DFT results

- GaIrRuSi (F-43m), Ir-193 Mossbauer data: r2SCAN meta-GGA Ir IS vs. Ir metal -0.82 mm/s, nuclear quadrupole splitting of Ir 0.00 mm/s
- ZnIrCoGe (F-43m), Ir-193 Mossbauer data: r2SCAN meta-GGA Ir IS vs. Ir metal -0.40 mm/s